Na3U2TiS6 [C2/m, no. 12] was studied in r2SCAN, where its sizes of spin moments (with spin-orbit coupling, U) equals 2.17 μB, its sizes of spin moments (with spin-orbit coupling, Ti) equals 1.27 μB and its net spin moment (with spin-orbit coupling) equals 6.77 μB per formula unit. FePtCl6 [C2/c, no. 15] was studied in r2SCAN+U+rVV10, where its sizes of spin moments (with spin-orbit coupling, Fe) equals 3.61 μB. NpPd2Ge2 [I4/mmm, no. 139] was studied in r2SCAN, where its sizes of spin moments (with spin-orbit coupling, Np) equals 3.67 μB. K2PuS3 [C2/m, no. 12] was studied in r2SCAN+rVV10, where its sizes of spin moments (with spin-orbit coupling, Pu) equals 3.85 μB and its net spin moment (with spin-orbit coupling) equals 3.86 μB per formula unit.